With PET-OMat-S+D3(BJ) (machine-learned potential), we obtain for an isolated sheet of InGaS2 in P6_3mc (1 layer) a ΔHf of -0.57 eV atom⁻¹.

Calculations on MgGeN2 in P3m1 with PET-OMat-S (machine-learned potential) yield a ΔHf of -0.43 eV atom⁻¹.

Calculations on α-quartz GeO2 in P3121 with PBE yield a ΔHf of -1.57 eV atom⁻¹. In experiments on it, the formation enthalpy is -551 kJ/mol (hexagonal, 298 K).

Calculations on Pb3BaHF7 in Amm2 with LAK (remark: doubtful: it includes the strain energy of another functional's geometry) yield a ΔHf of -2.71 eV atom⁻¹.